According to PBE, ordered Ga<sub>0.5</sub>Al<sub>0.5</sub>Sb<sub>0.25</sub>As<sub>0.75</sub> in Pm, monoclinic has a volume per atom of 25 Å3/atom. At the AM05 level, KAgNa<sub>2</sub>Ti<sub>2</sub>O<sub>6</sub> in C2, monoclinic shows a conduction-band effective mass of 0.65 m₀. At the PBE level, a (010) slab of W<sub>6</sub>C<sub>5</sub> in C2/m, monoclinic (9.1 Å slab) shows a theoretical band gap of 0.0 eV. At the PBE0@PBE level, a two-dimensional crystal of BiSbTe<sub>3</sub> in R3m, rhombohedral (2 monolayers) (remark: doubtful) shows a CBM depth below vacuum of 4.0 eV.